Simulation summary

crystal  symmetry  functional  remark  total magnetic moment per atom [Bohr magnetons per atom]
vulcanite CuTe  -  r2SCAN+rVV10  -  0.0
NaIrF5  C2/c, #15  r2SCAN  the magnetic order is undecided  0.0
Rb2KSbF6  Fm-3m, #225  r2SCAN  -  0.0
Mn2RhPb  I-4m2, #119  PBEsol  -  0.0
Sr5B4TeO14  P4/mnc, #128  r2SCAN  -  0.0
Bi6WO12  R-3, #148  r2SCAN  -  0.0
BiPd2Te3  P-3m1, #164  r2SCAN+rVV10  -  0.0
SrMnN2  P2_1/c, #14  r2SCAN  -  0.0
AgZnAl  P3m1, #156  r2SCAN  -  0.0
cubic AlF3  -  r2SCAN  -  0.0
PuGa5  I4/mmm  r2SCAN  -  0.0
Ba3Nb2O2(PO4)4  P-1, #2  r2SCAN+rVV10  -  0.0
ZnMn2Ti3(PO4)6  R3, #146  HSE06  -  0.3
Ba3Pd7B2  R-3m, #166  r2SCAN  -  0.0
Al2MoF9  P-3m1, #164  r2SCAN+U  -  0.0
MnCo  P4/mmm  revTPSS  -  0.0
TiMo3N4  Pm-3m, #221  r2SCAN  -  0.1
BaNi2P2  I4/mmm  r2SCAN  -  0.0
Ba3Br4Cl2  P1, #1  r2SCAN  -  0.0
Ti5Ge4  Pnma, #62  r2SCAN  -  0.0
Sc6Fe2In  Immm, #71  r2SCAN  -  0.1
CuHg2GaS4  I-4  r2SCAN  -  0.0
SmCu4Hg  F-43m, #216  r2SCAN  4f moments left out  0.0
Fe4Pt  I4/m  r2SCAN  -  2.4